First-principles data

Within LC-ωPBE-D3(BJ)/SMD//B3LYP-D4, water-induced Si–N bond scission in aqueous Si(OH)3-N(CH3)SiH3 (a molecular model of SiCN) (associative mechanism, in pure water, 3 extra water molecules treated explicitly) (remark: this method missed its lab check; in ωB97M-V/SMD it lies below a neighboring minimum, so is no barrier from that side) is found to have a free energy of the Si–O bond-forming transition state TS1 relative to the isolated reactants at 25 °C of 74.7 kJ mol⁻¹.
A H interstitial adjacent to a Se substitutional in diamond cubic Si (charge 0, spin 1/2, about C3v symmetry, nucleus: H with 1 Si at 1.53 Å, part of the defect, 5.96 Å from the atom with the most spin) was studied in DD-PBE0 on HSE06 geometries (remark: the cell is far too small for this state), where its isotropic ¹H HFCC a_iso equals 9.14 MHz, its ¹H anisotropic hyperfine constant b (A∥ = a + 2b) equals 0.08 MHz and its site spin magnetisation (Voronoi-cell integration) equals 0.005 electrons.